1. SrY2Se4 (P2/m): PBEsol incompressibility 43 GPa